First-principles data

VTi5ZrN7 in R3m by SevenNet-l3i5 (machine-learned potential) -> mean atomic volume 9.8 A^3/atom
tetragonal YMnTiSn₂ intermetallic in I4̄m2, tetragonal by mBEEF (remark: doubtful: it includes the strain energy of another functional's geometry) -> E_form -0.41 eV/atom
CoPd in Pmma, -3% biaxial strain in the (001) plane by rMS-RPBEl -> magnetization M 1.16 μB/atom; vs experimental value: unstrained CoPd (Fm-3m): saturation moment per atom 1.16 μB (extrapolated to 0 K and infinite field, magnetic induction)
V2Au in C2/m by DFT (LDA) -> electronic DOS in a window of about ±0.2 eV centered on the Fermi energy 1.009 states/eV per atom
tetragonal Nb₂MnCu₉ intermetallic in P4/mmm, tetragonal by PET-OMat-S (machine-learned potential) (remark: not the ground state; without LO-TO splitting) -> top zone-centre optical mode 226 1/cm
Cu4Al2InBS8 in C2, +0.5% biaxial strain in the (001) plane by PET-OMAD-S (machine-learned potential) -> mean atomic volume 17.6 A^3/atom
hexagonal GeC in P6₃/mmc, hexagonal, -1.2% [0001] uniaxial strain by hybrid DFT (HSE06) -> calculated direct gap E_g,dir 1.119 eV
rhombohedral H₄MnP₃NS₆ in R3, rhombohedral by DFT (r2SCAN) (remark: doubtful) -> directionally averaged hole effective mass (harmonic mean) 4.340 m₀
orthorhombic potassium barium bismuth oxide (KBa₂BiO₅) in Immm, orthorhombic by DFT (LDA) (remark: doubtful) -> directionally averaged hole effective mass (harmonic mean) 1.728 m₀
tetragonal CS₂ in P4₂/mnm, tetragonal by HSE06+BSE -> E_b (lowest direct exciton) 2.196 eV, E_opt (first bright exciton) 3.068 eV
monoclinic palladium gold fluoride (PdAu₂F₅) in C2/m, monoclinic by r2SCAN+D3(BJ) -> a-axis lattice constant 6.591 Å, unit cell dimension c 4.199 Å, calculated density 8.114 g/cm³, average distance from each atom to its closest neighbor 2.039 Å, lattice angle β of the conventional cell 121.6 deg
trigonal HfSnS₂Te₂ in P3̄m1, trigonal, +2% biaxial strain parallel to (0001), zero out-of-plane strain by DFT (LDA) -> electronic DOS in a window of about ±0.2 eV centered on the Fermi energy 0.188 states/eV per atom
Bi2Te3-type In₂Te₃, sheared by +2.25% between the [11̄00] and [112̄0] axes by rVV10 -> calculated band gap 0.00 eV; vs experimental value: unstrained In2Te3 (F-43m): band gap 1.0 eV (298 K)
tetragonal Cs₄RbAuO₂Te in P4/mmm, tetragonal, in the Cs₄RbAuO₂Se lattice by SevenNet-0 (machine-learned potential) -> second-order elastic constant C44 5.54 GPa, VRH Poisson's ratio 0.323, longitudinal wave speed c_L in a polycrystal 2.417 km/s, v_t (polycrystal) 1.237 km/s, Θ_D (elastic) 122.7 K
ScRhPtSn in I-4m2, +1.5% biaxial strain in the (110) plane by DFT (r2SCAN) -> electronic DOS in a window of about ±0.2 eV centered on the Fermi energy 0.364 states/eV per atom, average Fermi velocity 3.126 10⁵ m/s, ΔE vs. the undeformed cell 7.714 meV atom⁻¹, average in-plane normal stress (+ tensile, − compressive) 4.941 GPa
cubic cesium indium bismuth bromide (Cs₂InBiBr₆) in Fm3̄m, cubic, (001) in-plane biaxial strain of +1% by PET-OMat-S (machine-learned potential) -> mean atomic volume 43.9 A^3/atom